Relaxed structures from a DFT study of Zr on Al's site near the interface of amorphous ZrO2 on amorphous Al2O3

They can include metastable forms and reference structures, such as a clean host or a free molecule. Learned potentials proposed many of the starting structures, and made any amorphous part.

A periodic cell (Al103O316Zr81, charge -1), relaxed in HSE06:
500
Lattice="11 11 0 -11 11 0 0 0 23.5601" pbc="T T T"
Al -3.299 5.686 0.002
Al -3.265 16.719 0.026
O 0.689 4.527 0.117
Zr 0.01 17.579 0.145
Al 3.255 18.162 0.071
Zr -0.008 6.551 0.229
O 0.698 15.53 0.158
Zr 1.088 9.503 0.374
Zr 4.632 13.247 0.418
Zr 1.057 20.482 0.42
O -1.4 3.077 0.5
O 3.807 5.379 0.517
O 7.137 7.285 0.526
O 2.273 11.184 0.509
Zr -6.413 13.298 0.476
O -1.419 14.11 0.549
O 3.727 16.443 0.535
O -4.011 7.205 0.562
O -8.737 11.157 0.608
Zr -2.918 12.833 0.84
Zr 8.108 12.771 0.75
Zr 8.065 8.955 1.031
Zr -6.599 10.015 1.038
O -0.904 19.3 1.045
O -1.11 8.173 1.075
Zr -3.059 8.875 1.061
Zr 4.473 10.011 1.05
O 1.638 18.564 1.253
O -6.67 7.795 1.419
O 8.578 10.95 1.395
O -2.51 10.957 1.407
O 1.371 7.624 1.484
O 4.346 7.727 1.453
O -3.596 4.956 1.619
O -3.6 16.001 1.648
O 0.808 1.92 1.671
O -4.772 9.824 1.748
O 6.295 9.795 1.745
O 0.868 12.996 1.666
Zr -5.653 5.806 1.875
Zr 5.323 5.773 1.987
O 4.299 12.043 1.962
O -6.695 12.101 2.027
O 4.98 14.652 1.981
O -0.822 5.752 2.112
O -6.019 14.699 2.073
O -0.779 16.87 2.114
Zr -0.069 3.767 2.16
Zr -0.002 14.86 2.184
O 0.605 9.931 2.302
O 0.712 20.805 2.402
O 6.899 12.585 2.466
O 3.187 9.83 2.595
O -4.082 12.669 2.599
O -7.725 9.868 2.702
Zr 2.042 11.61 2.739
Zr -8.94 11.61 2.791
O 1.587 4.323 2.977
Zr -0.338 8.087 3.004
O 8.469 8.922 3.101
O -2.539 8.994 3.108
Zr -0.397 19.054 3.088
O 1.583 15.312 3.156
Zr 2.938 18.9 3.216
Zr 2.938 7.915 3.269
O 3.91 17.109 3.344
Zr -2.713 5.314 3.427
O 3.873 6.146 3.407
O -4.35 6.685 3.373
Zr -3.633 10.805 3.36
Zr 7.381 10.806 3.421
O 6.598 6.648 3.471
Zr -2.747 16.318 3.458
O -1.517 3.547 3.606
Zr 5.203 13.374 3.571
O -1.529 14.587 3.58
Zr -5.871 13.43 3.657
O 1.219 18.059 3.909
O 1.252 6.977 4.028
O 3.329 12.525 4.113
O -7.769 12.705 4.104
O 9.054 11.67 4.204
O 6.953 14.875 4.216
O -1.552 6.982 4.328
O -2.027 11.678 4.303
O 0.975 11.723 4.434
O -4.021 14.939 4.356
O -1.643 17.908 4.412
O -4.837 9.6 4.498
O 6.086 9.592 4.49
O -10.012 11.705 4.491
Zr 2.525 4.963 4.552
Zr 2.719 15.96 4.643
O 4.442 14.877 4.718
O -6.649 15.014 4.7
Zr -3.463 7.956 4.846
Zr 7.455 7.982 4.906
O 0.019 8.972 4.879
O 6.519 12.393 5.002
O -0.11 19.917 4.984
O -7.528 8.333 5.078
O 3.463 8.533 5.067
Zr 8.384 13.437 5.076
Zr -2.628 13.49 5.058
O -4.571 12.537 5.158
Zr -0.581 10.791 5.537
O 1.72 3.382 5.568
O -3.366 5.946 5.599
Zr 10.398 10.818 5.556
O -2.355 9.484 5.744
O 8.522 9.575 5.689
O 1.881 14.341 5.679
O -3.511 16.977 5.823
Zr 2.352 12.358 5.939
Zr 5.898 15.781 5.946
Zr 0.046 7.147 5.982
O -6.817 11.288 6.005
Zr -8.645 12.386 6.003
Zr -0.055 18.057 6.043
Zr -6.215 9.343 6.138
Zr -5.348 15.914 6.071
O -0.711 5.184 6.227
Zr 4.769 9.441 6.226
O 1.638 16.852 6.181
O -0.978 1.837 6.349
O 1.689 5.9 6.279
O -0.812 12.885 6.286
O -0.732 16.043 6.314
O 4.157 11.442 6.402
O 4.221 16.92 6.415
O 4.203 6.105 6.622
O -4.43 8.27 6.63
O -3.204 3.513 6.68
O 6.481 8.341 6.663
O 1.295 10.809 6.715
O -9.702 10.832 6.759
O -2.906 14.267 6.884
O -6.229 14.227 7.101
Zr 0.774 4.099 7.224
Zr -5.35 12.335 7.214
O 5.076 14.343 7.245
Zr 0.83 15.038 7.251
O 1.19 19.02 7.392
Zr -2.369 5.229 7.474
O 1.106 8.123 7.481
O -3.263 11.76 7.478
O 7.773 11.859 7.482
Zr 5.775 12.424 7.527
Zr -2.494 16.212 7.481
O -1.495 7.254 7.638
Zr -3.183 9.683 7.561
Zr 7.821 9.763 7.591
O 9.912 10.406 7.62
O -1.076 10.516 7.611
O -1.455 18.133 7.624
Zr 2.929 17.871 7.689
O 1.7 2.376 7.823
O -5.185 10.321 7.837
O -4.402 5.447 7.871
Zr 2.817 6.938 7.92
O -7.13 8.645 7.967
O 3.775 8.769 8.041
O 5.847 10.37 7.988
O 1.789 13.242 7.959
O -4.587 16.024 7.984
Zr -1.583 12.699 8.141
Zr -1.485 1.534 8.416
O -0.934 3.735 8.434
O -7.198 11.805 8.393
Zr 0.744 20.793 8.379
Zr 0.756 9.991 8.451
O 1.891 16.197 8.523
O -0.807 14.659 8.597
O 1.519 5.353 8.671
O -5.015 13.225 9.043
Zr 5.517 15.295 9.04
O 4.268 12.092 9.105
Zr -5.998 15.025 9.062
O 6.439 13.432 9.213
O 8.208 8.887 9.319
O 0.244 0.788 9.405
O 4.14 5.927 9.514
O -2.594 9.139 9.463
O -2.5 16.54 9.503
O 4.407 16.988 9.54
O -2.321 5.594 9.557
Zr -6.554 10.148 9.561
Zr 4.437 10.076 9.645
O -0.178 11.831 9.555
Zr -8.624 12.554 9.627
Zr -1.403 7.461 9.716
O -8.792 10.178 9.723
O 2.228 10.61 9.718
Zr -1.576 18.36 9.848
Zr 2.341 12.784 9.87
O 3.753 14.469 9.933
O 0.084 19.534 9.916
O 3.125 3.493 9.97
O 0.12 8.783 10.017
O -2.472 13.261 10.069
O 2.4 18.189 10.124
O 2.336 7.373 10.183
O 5.785 8.588 10.238
O -5.074 8.506 10.3
O -4.717 10.934 10.345
O -1.679 2.283 10.388
Zr 2.565 16.127 10.442
Zr 2.123 5.282 10.606
Zr -1.497 15.124 10.617
Zr -1.205 4.208 10.652
O 1.305 14.583 10.681
O 6.017 11.057 10.785
O -6.995 11.78 10.865
Zr -4.328 12.823 10.884
O -0.315 6.171 11.05
Zr 5.45 12.976 10.977
O -5.202 14.844 10.955
Zr -6.35 7.23 11.143
Zr 4.529 7.299 11.052
Zr 7.59 9.802 11.146
O 6.051 15.055 11.068
O -0.505 16.891 11.104
O 0.766 3.846 11.243
Zr -3.603 9.528 11.236
Zr 1.624 19.704 11.328
Zr -0.651 0.699 11.356
O -7.303 8.985 11.376
O 3.614 9.136 11.4
Zr -0.801 11.84 11.493
Zr 1.547 8.944 11.59
O -9.319 12.259 11.606
O 3.633 12.413 11.553
O -2.46 18.894 11.583
O -2.177 7.904 11.725
O 1.224 12.35 11.852
O -2.851 11.454 11.952
O -0.773 13.797 12.052
O 3.299 5.995 12.169
O -4.615 6.512 12.237
O 6.184 6.496 12.169
O -2.828 15.392 12.151
O 3.402 16.872 12.201
O 0.012 20.905 12.184
O -2.348 4.456 12.32
O -0.134 10.128 12.309
O 8.466 11.386 12.26
Al -4.55 15.743 12.286
Al -4.113 4.787 12.372
Al -7.756 11.536 12.434
Al 0.94 14.155 12.367
Al -0.805 7.022 12.576
Al -0.223 17.185 12.841
O 1.21 18.288 12.825
O 0.83 7.616 12.867
O -4.607 13.085 12.906
O 6.26 13.108 12.925
O -0.381 2.022 12.979
Zr 1.501 2.77 13.02
Al 2.653 12.127 13.009
Al -3.439 18.381 13.026
O 7.036 9.131 13.102
O -3.979 9.085 13.227
O 0.69 15.718 13.251
Al -3.516 7.354 13.357
O -8.81 10.294 13.357
O 2.037 10.356 13.444
O -6.341 10.892 13.415
Al 7.851 12.458 13.477
O -7.568 13.049 13.468
O 2.217 13.84 13.584
O 1.825 4.619 13.75
Al -3.027 12.36 13.664
O -1.902 17.271 13.65
O -1.98 6.513 13.849
Al 2.759 17.512 13.779
Al 2.839 6.277 13.885
O -1.242 11.774 13.862
Al 0.432 21.009 13.918
O 4.102 11.588 13.975
O -4.099 4.61 14.134
O -7.399 8.071 14.143
O 3.573 8.076 14.065
Al 0.243 10.645 14.092
Al -5.796 12.478 14.12
O -4.458 15.548 14.059
Al -2.657 15.573 14.144
O -2.281 2.67 14.443
Al -2.243 4.552 14.389
Al -7.387 9.868 14.434
Al 5.488 12.489 14.444
O -2.347 13.851 14.428
Al 3.518 9.888 14.472
O 4.464 16.776 14.631
O 10.101 10.958 14.681
O 6.945 11.476 14.71
Al -0.719 1.757 14.827
O 4.373 5.777 14.755
Al 6.853 9.675 14.769
O -4.158 11.528 14.781
O 1.073 1.909 14.944
O 6.774 7.344 14.866
Al -4.293 9.779 14.867
Al 1.526 15.022 14.876
O -4.324 7.311 15.02
O 0.821 12.138 15.094
Al -0.806 13.112 15.108
O 0.643 19.82 15.097
Al 4.904 7.507 15.155
O -0.501 4.555 15.25
Al -6.147 7.427 15.264
Al -5.655 15.469 15.342
Al 5.541 15.602 15.268
O 2.011 16.754 15.25
O 5.171 9.437 15.397
O -0.287 9.633 15.441
Al 1.278 4.71 15.472
O 1.951 6.37 15.451
O 5.252 13.855 15.54
O -0.174 14.785 15.52
O -5.901 9.396 15.605
O -5.929 13.665 15.61
O 8.256 9.222 15.787
O -7.684 11.135 15.761
O -2.911 9.234 15.866
O -2.602 16.168 15.944
O 2.952 10.634 16.021
Al -8.549 12.711 16.028
Al -2.817 18.375 16.065
O -2.681 5.367 16.169
Al -2.922 7.407 16.21
O 2.366 14.093 16.191
O 2.435 3.585 16.253
Al 9.312 10.623 16.349
Al 2.15 12.246 16.255
O -1.094 18.05 16.439
O -1.229 1.461 16.542
O -1.436 12.22 16.501
O -1.153 7.262 16.64
Al -1.777 10.427 16.6
Al -0.803 16.161 16.6
Al 0.12 19.338 16.63
Al -0.905 5.476 16.768
Al 0.042 8.55 16.796
O -6.822 7.212 16.889
O 4.259 7.397 16.874
O -5.176 15.884 17.045
Al 2.277 17.216 17.005
Al 2.482 6.525 17.129
Al -6.697 10.363 17.146
O 5.75 15.868 17.098
Al 4.302 10.334 17.206
O 5.223 11.797 17.291
Al 5.489 13.468 17.316
O 0.799 5.477 17.412
Al -5.528 13.339 17.369
O -3.804 13.834 17.512
Al -3.388 15.628 17.47
O 0.679 16.462 17.506
O 1.605 18.816 17.464
O -0.543 20.825 17.498
Al -3.524 4.763 17.6
O 1.554 8.011 17.56
O 7.239 13.934 17.566
O -3.686 18.198 17.631
O 8.073 11.108 17.735
Al 8.578 12.806 17.721
O -3.823 7.214 17.753
O -3.059 11.004 17.842
O -5.663 11.67 17.778
O -8.395 12.688 17.785
Al -2.534 12.665 17.767
O -0.674 9.812 17.877
Al 2.604 3.521 18.028
Al 5.608 7.694 17.988
O 2.405 12.492 17.969
Al 2.455 14.329 17.978
Al -5.57 7.618 18.058
O -1.488 15.351 18.101
O 3.094 16.088 18.112
O -1.32 4.539 18.248
O -5.671 9.319 18.247
O 5.577 9.424 18.155
O -8.165 10.141 18.233
O 3.213 5.324 18.275
O 3.007 10.099 18.508
O 4.365 14.119 18.616
O -6.567 14.235 18.602
Al 4.966 5.029 18.681
Al 4.78 15.948 18.657
Al 6.969 10.292 18.825
Al -4.372 10.392 18.838
Al 2.073 19.718 18.869
Al 2.069 8.77 19.044
O 1.074 14.532 19.134
O 1.205 3.571 19.152
Al 0.212 5.022 19.203
O -3.464 16.115 19.208
Al 0.098 16.069 19.199
Al -0.34 21.454 19.203
O -1.859 2.179 19.318
O -3.403 5.209 19.304
Al -8.332 11.591 19.296
O -1.943 13.061 19.344
O -5.875 6.551 19.394
O 5.356 6.666 19.36
Al -3.015 17.96 19.391
Al -3.109 7.119 19.495
Al -0.393 10.441 19.504
Al 2.622 11.541 19.517
O 7.719 8.889 19.621
O -10.157 11.701 19.576
O -1.285 17.795 19.607
O -3.549 8.988 19.68
O 0.54 20.024 19.725
Al -2.181 3.952 19.818
O -1.412 7.111 19.776
O 0.794 11.671 19.815
Al -2.245 14.846 19.778
O 0.621 9.082 19.984
O 1.035 6.301 20.184
O 6.697 11.466 20.212
O 1.087 17.25 20.157
O 2.937 19.013 20.202
O 2.997 7.954 20.26
O -4.417 11.49 20.329
Al 0.972 2.309 20.375
O 9.46 10.856 20.443
O -8.265 13.034 20.399
Al 0.914 13.351 20.425
O 2.675 13.044 20.502
O 5.312 15.425 20.46
O -5.72 15.509 20.493
Al -0.041 18.57 20.546
O -1.648 10.822 20.639
Al 3.93 14.223 20.598
Al -7.077 14.281 20.611
Al -0.075 7.62 20.684
O -7.321 10.679 20.668
Al -2.836 12.296 20.738
Al 8.255 12.346 20.66
O -0.719 4.285 20.774
O 3.703 10.679 20.834
O -0.8 15.222 20.754
Al 2.617 6.335 21.029
O -3.252 14.066 21.044
Al 2.646 17.353 21.002
O 7.824 14.096 21.053
O -3.709 18.013 21.117
Al -5.364 6.102 21.189
Al 5.758 6.133 21.17
O -3.893 7.078 21.165
Al 7.272 8.745 21.328
O 2.953 15.564 21.34
O 2.893 4.566 21.372
Al -3.895 8.819 21.384
Al 3.963 8.93 21.414
Al -7.135 8.952 21.395
Al 5.278 11.309 21.428
Al -5.849 11.358 21.461
O 5.677 9.399 21.615
O 5.037 13.223 21.585
O -6.019 13.31 21.652
O -5.468 9.453 21.785
Al 6.344 14.489 21.819
O -6.754 6.995 21.933
O 4.371 6.985 21.932
Al -4.671 14.508 21.885
O 0.427 2.397 22.082
O 0.398 13.431 22.139
Al 9.538 10.642 22.196
O 0.004 19.049 22.258
O 0.062 8.072 22.401
Al -1.595 10.662 22.392
O 8.465 12.019 22.42
O 8.402 9.333 22.539
O -2.634 12.067 22.522
Al -0.675 3.868 22.555
O -4.643 5.094 22.577
O -2.732 9.325 22.621
Al -0.704 14.869 22.583
O -4.578 16.128 22.578
O 1.905 17.367 22.659
O 1.989 6.421 22.755
O -1.638 5.51 22.969
O -1.616 16.504 22.975
O 0.039 21.945 23.024
O 3.156 8.916 23.097
O -7.965 8.966 23.054
O -0.038 10.932 23.107
Al 2.469 15.579 23.114
Al 2.458 4.569 23.153
O 5.117 11.346 23.219
O -6.042 11.426 23.238
O 2.764 13.81 23.429
Al 1.227 1.535 23.502
O 2.713 2.794 23.468
Al 3.493 7.104 23.544
Al 1.263 12.595 23.504
O 6.558 13.711 23.465
O -4.479 13.756 23.544
